Simulation summary

Ca4Cu3Al in Pmm2 by r²SCAN => mean Bader charge (Ca) 1.30 e, mean Bader charge (Cu) -1.51 e, mean Bader charge (Al) -0.67 e